First-principles data

BiNiO4 in I4_1md was studied in r2SCAN meta-GGA, where its magnetic moment per atom equals 0.17 μB per atom. Within r²SCAN+rVV10, Ag2BeSiTe4 in I-4 is found to have a proportion of the equilibrium crystal habit covered by {001} faces of 0.5 %. CsAuSe2 in P4/mbm was studied in HSE06 hybrid DFT, where its calculated VBM–CBM gap equals 1.76 eV. CaGeO3 perovskite (012) in Pnma was studied in r2SCAN meta-GGA, where its E_surf equals 1.15 J/m2. The (001) surface of Ta3Mo3N4 in P4mm was studied in RPBE, where its hydrogen adsorption energy calculated with the RPBE functional equals -0.136 eV. NiGeSi in F-43m was studied in r2SCAN meta-GGA, where its theoretical density equals 6.23 g/cm³, its formation energy with respect to competing phases equals 126 meV/atom, its cohesive energy Ec equals 4.58 eV atom⁻¹ and its DOS at EF equals 0.30 per eV per atom. Hf5Si4 in P4_12_12 (compare: mixture) was studied in BEEF-vdW, where its DFT formation energy E_form (BEEF-vdW) equals -0.778 eV atom⁻¹, its formation energy uncertainty from the BEEF-vdW ensemble equals 0.165 eV atom⁻¹, its ensemble error estimate for the energy with respect to the mixture of competing phases equals 16 meV/atom and its fraction of the ensemble in which it is lower in energy than the mixture of competing phases equals 29 %. Within a search for surface states (r²SCAN+rVV10), AgGa2AsSe2 in I-4m2 is found to have a calculated band gap narrowing due to unoccupied surface states of 0.00 eV, a calculated band gap narrowing due to occupied surface states of 0.00 eV and a calculated total extent of surface states into the band gap of 0.00 eV. Within r2SCAN meta-GGA, CaSnGeO5 in P-1 is found to have a magnetic moment per atom of 0.00 μB per atom. A dilute W solute in Hf5N4 in R-3m was studied in r2SCAN meta-GGA, where its dissolution energy of tungsten equals 1.41 eV, its enthalpy of solution of W at saturation equals 1.48 eV and its ΔV per W atom equals -4.9 Å³. Within r2SCAN meta-GGA, Hf2Ni3Si in P6_3/mmc is found to have a theoretical density of 11.36 g/cm³, a formation energy with respect to competing phases of 50 meV/atom, a cohesive energy Ec of 5.88 eV atom⁻¹ and a DOS at EF of 0.72 per eV per atom. NdRh2P2 (100) in P4/nmm was studied in r2SCAN meta-GGA, where its E_surf equals 1.12 J/m2. Within r²SCAN+rVV10, Zn3Al2Te6 in R3 is found to have a theoretical density of 5.14 g/cm³, a formation energy with respect to competing phases of 18 meV/atom and a cohesive energy Ec of 3.01 eV atom⁻¹. A dilute Ta solute in Zr7In3N2 in Cmmm was studied in r2SCAN meta-GGA, where its dissolution energy of tantalum equals 0.03 eV, its enthalpy of solution of Ta at saturation equals 0.03 eV and its ΔV per Ta atom equals 1.0 Å³. SrLu2O4 in Pnma was studied in HSE06 hybrid DFT, where its average volume per atom equals 14.0 Å^3/atom. Co2Ge in Pnma was studied in r2SCAN meta-GGA, where its magnetic moment per atom equals 0.57 μB per atom.